First-principles data

3C-SiC [F-43m], Pt_C center, q = +1, S = 1/2, n_def = 1 × 10²⁰ cm⁻³, no scattering by free electrons or holes; r²SCAN + T-matrix and Boltzmann transport (remark: this method missed its lab check on dopants that give free carriers; the defect's scattering is probably a little low; leaves out scattering by the defect's spin or reorientation); lattice thermal conductivity κ_L at 300 K for a boundary mean free path of 20 nm: 29.0 W/(m K); lattice thermal conductivity κ_L at 300 K for a boundary mean free path of 100 nm: 61.9 W/(m K); lattice thermal conductivity κ_L at 300 K for a boundary mean free path of 1000 nm: 94.4 W/(m K)